Calculated properties

## TlI(010) (Cmcm) on a BaSnO3(110) (Pm-3m) substrate
r2SCAN+rVV10 with HSE06 band edges results
E_v(TlI) - E_v(BaSnO3): 1.85 eV

## Fd-3m Mg2GeO4(111) on P-3m1 MgBe2N2(0001)
r2SCAN+rVV10 with HSE06 band edges results
E_v(Mg2GeO4) - E_v(MgBe2N2): -2.85 eV
E_c(Mg2GeO4) - E_c(MgBe2N2): -3.03 eV

## P-1 Ca2V2O7(001) on P-4m2 InGaP2(100) [zincblende (110)]
r2SCAN+rVV10 with HSE06 band edges results
E_v(Ca2V2O7) - E_v(InGaP2): -3.52 eV
E_c(Ca2V2O7) - E_c(InGaP2): -0.79 eV

## Ag2SO4(011) (Fddd) on a SiGe(110) (F-43m) substrate
r2SCAN+rVV10 with HSE06 band edges results
E_v(Ag2SO4) - E_v(SiGe): -2.99 eV
E_c(Ag2SO4) - E_c(SiGe): -0.84 eV

## Sr2Nb2O7(010) (Cmc2_1) on a LaTaO4(100) (P2_1/c) substrate
r2SCAN+rVV10 with HSE06 band edges results
E_v(Sr2Nb2O7) - E_v(LaTaO4): -0.66 eV
E_c(Sr2Nb2O7) - E_c(LaTaO4): -1.61 eV

## I4/mmm Bi2O2Se(101) on I4/mmm Ba2PbO4(001)
r2SCAN+rVV10 with HSE06 band edges results
E_v(Bi2O2Se) - E_v(Ba2PbO4): 1.49 eV

## ZnGeAs2(110) (I-42d) on a Si(110) (Fd-3m) substrate
hybrid DFT (HSE06) results
remark: not checked against measurements
E_v(ZnGeAs2) - E_v(Si): 0.13 eV
E_c(ZnGeAs2) - E_c(Si): 0.04 eV

## InOF(011) (Fddd) on a ThSiO4(100) (I4_1/amd) substrate
r2SCAN+rVV10 with HSE06 band edges results
E_v(InOF) - E_v(ThSiO4): 0.27 eV
E_c(InOF) - E_c(ThSiO4): -3.39 eV

## K2HgO2(001) (I4/mmm) on a Sc2Si2O7(110) (C2/m) substrate
r2SCAN+rVV10 with HSE06 band edges results
E_v(K2HgO2) - E_v(Sc2Si2O7): 1.49 eV
E_c(K2HgO2) - E_c(Sc2Si2O7): -1.61 eV

## Fm-3m CaF2(111) on C2/c BiVO4(110)
r2SCAN+rVV10 with HSE06 band edges results
E_v(CaF2) - E_v(BiVO4): -2.84 eV
E_c(CaF2) - E_c(BiVO4): 3.51 eV

## InGaAs2(100) (P-4m2) [zincblende (110)] on a ZnSnAs2(110) (I-42d) substrate
r2SCAN+rVV10 with dielectric-dependent hybrid r2SCAN band edges results
remark: not checked against measurements
E_v(InGaAs2) - E_v(ZnSnAs2): -0.02 eV
E_c(InGaAs2) - E_c(ZnSnAs2): -0.05 eV

## Sr3P2O8(0001) (R-3m) on a RbCl(100) (Fm-3m) substrate
r2SCAN+rVV10 with HSE06 band edges results
E_v(Sr3P2O8) - E_v(RbCl): 0.87 eV
E_c(Sr3P2O8) - E_c(RbCl): 2.11 eV